NaTl3Lu2Mn2Sc2S10 (space group P3m1) / HSE06 / calculated band gap: 1.82 eV
Al2Mn3Si4 (space group Cmcm, #63) / r2SCAN / net magnetic moment: 0.00 μB/atom
SrMnC2O6 (space group P2_1, #4) / r2SCAN+U / volume: 11.8 Å³/atom
Au2MgS2 (space group I4_1/a, #88) / r2SCAN+rVV10 / formation energy: -0.47 eV/atom
ordered Ba0.5Ca0.5Sn2 (space group P-3m1, #164) / r2SCAN / volume: 33.1 Å³/atom
WTe (space group P6_3/m, #176) / r2SCAN / net magnetic moment: 0.00 μB/atom
SrGaS3 (space group C2) / r2SCAN / formation energy: -1.41 eV/atom
RhYGe (space group Pnma, #62) / r2SCAN+rVV10 / formation energy: -1.06 eV/atom
RuRe2P3 (space group Pnma, #62) / r2SCAN+rVV10 / volume: 13.5 Å³/atom
Sc3GdO6 (space group P2_1/c, #14) / r2SCAN / formation energy: -3.80 eV/atom
Sb2SiSe7 (space group P1, #1) / r2SCAN+rVV10 / volume: 27.8 Å³/atom
GeSi2Te5 (space group Pc, #7) / r2SCAN+rVV10 / density: 5.00 g/cm³ / energy above competing phases: 27 meV/atom / cohesive energy: 3.33 eV/atom / states at Fermi level: 0.10 per eV per atom